Calculated properties

## tetragonal LaGa2Al2 (I4/mmm, No. 139)
r²SCAN results
density: 5.44 g/cc
E_compound − E_competing phases: -17 meV per atom
cohesive energy Ec: 3.91 eV atom⁻¹
electronic DOS g(EF): 0.45 per eV per atom

## CsRh3SnS2 (R-3m)
r²SCAN results
density: 5.69 g/cc
E_compound − E_competing phases: 196 meV per atom
cohesive energy Ec: 4.24 eV atom⁻¹
electronic DOS g(EF): 0.49 per eV per atom

## orthorhombic Ca7Sb3ON (Cmcm, No. 63)
r2SCAN+rVV10 results
density: 3.87 g/cc
E_compound − E_competing phases: 3 meV per atom
cohesive energy Ec: 4.28 eV atom⁻¹

## hexagonal NbBeB (P63/mmc, No. 194)
GGA-PBEsol results
density: 6.30 g/cc
electronic DOS g(EF): 0.13 per eV per atom

## orthorhombic ReNF (Pnma, No. 62)
r²SCAN results
density: 9.96 g/cc
cohesive energy Ec: 5.26 eV atom⁻¹
electronic DOS g(EF): 0.24 per eV per atom

## tetragonal SrMn2SiP (P4/mmm, No. 123)
r²SCAN results
density: 4.41 g/cc
cohesive energy Ec: 3.96 eV atom⁻¹
electronic DOS g(EF): 0.17 per eV per atom

## orthorhombic Sc3MnSi6 (Cmcm, No. 63)
GGA-PBE results
density: 3.67 g/cc
E_compound − E_competing phases: 28 meV per atom
cohesive energy Ec: 4.95 eV atom⁻¹
electronic DOS g(EF): 0.37 per eV per atom

## SrMn2O4 (P21/c)
r2SCAN+U+rVV10 results
density: 4.80 g/cc
E_compound − E_competing phases: 26 meV per atom

## trigonal Y2SiI2 (P-3m1, No. 164)
r2SCAN+rVV10 results
density: 4.71 g/cc
E_compound − E_competing phases: -33 meV per atom
cohesive energy Ec: 4.63 eV atom⁻¹

## orthorhombic SrZr2SnS6 (Pmn21, No. 31)
r²SCAN results
density: 4.12 g/cc
E_compound − E_competing phases: 41 meV per atom
cohesive energy Ec: 5.07 eV atom⁻¹

## rhombohedral TiNbSe4 (R3m, No. 160)
r2SCAN+rVV10 results
density: 5.69 g/cc
cohesive energy Ec: 4.90 eV atom⁻¹
electronic DOS g(EF): 0.319 per eV per atom

## tetragonal CrVO5 (P4/n, No. 85)
r2SCAN+U results
density: 3.56 g/cc

## triclinic CuGa2I7 (P1, No. 1)
r2SCAN+rVV10 results
density: 4.90 g/cc
E_compound − E_competing phases: 5 meV per atom
cohesive energy Ec: 2.52 eV atom⁻¹

## NiCr(BO3)2 (R-3)
r2SCAN+U results
density: 4.38 g/cc
E_compound − E_competing phases: 34 meV per atom

## hexagonal Ba5Ca (P63/mmc, No. 194)
r²SCAN results
density: 3.16 g/cc
cohesive energy Ec: 2.04 eV atom⁻¹
electronic DOS g(EF): 0.76 per eV per atom

## hexagonal RbTiBr3 (P63/mmc, No. 194)
r2SCAN+rVV10 results
density: 4.15 g/cc
E_compound − E_competing phases: -43 meV per atom
cohesive energy Ec: 3.69 eV atom⁻¹

## rhombohedral NaRuO3 (R-3, No. 148)
r²SCAN results
density: 4.66 g/cc
E_compound − E_competing phases: -23 meV per atom
cohesive energy Ec: 4.59 eV atom⁻¹

## orthorhombic EuIrC2 (Amm2, No. 38)
r²SCAN results
density: 10.37 g/cc
E_compound − E_competing phases: 82 meV per atom
cohesive energy Ec: 6.36 eV atom⁻¹
electronic DOS g(EF): 0.57 per eV per atom

## cubic CdRh2Se4 (Fd-3m, No. 227)
r2SCAN+rVV10 results
density: 6.97 g/cc
E_compound − E_competing phases: 11 meV per atom
cohesive energy Ec: 3.97 eV atom⁻¹

## cubic LuCo2Al (Fm-3m, No. 225)
LDA results
density: 9.98 g/cc
electronic DOS g(EF): 0.23 per eV per atom

## hexagonal VO (P-6m2, No. 187)
r2SCAN+U results
density: 5.52 g/cc
E_compound − E_competing phases: 53 meV per atom
measured: VO (Fm-3m): density 5.758 g/cm³

## trigonal CaAgI3 (P-3m1, No. 164)
r²SCAN results
density: 4.47 g/cc
E_compound − E_competing phases: 0 meV per atom
cohesive energy Ec: 2.99 eV atom⁻¹

## orthorhombic Fe3Te (Pmmn, No. 59)
r2SCAN+rVV10 results
density: 7.23 g/cc
E_compound − E_competing phases: 59 meV per atom
cohesive energy Ec: 4.31 eV atom⁻¹
electronic DOS g(EF): 0.48 per eV per atom

## hexagonal ZrNbBe2B2 (P63/mmc, No. 194)
r²SCAN results
density: 5.71 g/cc
cohesive energy Ec: 6.03 eV atom⁻¹
electronic DOS g(EF): 0.25 per eV per atom